First-principles data

Within PET-OMat-S (machine-learned potential), Co₄NiAg₃ (space group Cmmm) (remark: doubtful: the cell and its end members may not have kept one structure) is found to have an excess enthalpy over a mechanical mixture of Cmmm Ni₅Ag₃ and Cmmm Co₅Ag₃ of 21.75 meV atom⁻¹.